Ga₃Cd₂ (R-3m, rhombohedral); r²SCAN; average volume per atom: 20.4 A^3/atom